Simulation summary

Q: What does r2SCAN give for Co4Be3P (space group P4/mmm)?
A: The net magnetization is 0.00 μ_B/atom.

Q: What does r²SCAN+U give for Fe7O9F3 (space group R3)?
A: The net magnetization is 0.26 μ_B/atom.

Task: estimate the r²SCAN+rVV10 result for barium hexafluorohafnate (space group Cmme).
Answer: net magnetization 0.00 μ_B/atom

Task: estimate the r²SCAN+U result for U2Co4O9 (space group P3c1).
Answer: net magnetization 0.00 μ_B/atom

Task: estimate the PBE result for vanadium(III) oxyfluoride (space group Fddd).
Answer: net magnetization 0.67 μ_B/atom

Q: What does r2SCAN give for copper aluminium disulphide (space group Pna21)?
A: The net magnetization is 0.00 μ_B/atom.

Task: estimate the r²SCAN+rVV10 result for MgGa2As2 (space group R-3m).
Answer: net magnetization 0.00 μ_B/atom

Q: What does r²SCAN+D3 give for Gd3LaO4Br4 (space group Amm2)?
A: The net magnetization is 0.00 μ_B/atom.